atomic chlorine adsorbed on RhAl(110) exposing both Al and Rh atoms by rev-vdW-DF2 (remark: this method missed its lab check on binding energies) → harmonic free energy of adsorption at 10 Pa (200 °C) -2.56 eV, harmonic free energy of adsorption at 10 Pa (300 °C) -2.35 eV, harmonic free energy of adsorption at 10 Pa (400 °C) -2.15 eV
La$_3$Ru$_8$B$_6$ in Fmmm, r²SCAN geometry, a < b < c setting by HSE06 → ballistic conductance per area (across the (111) plane) 0.453 ×10¹⁵ S/m²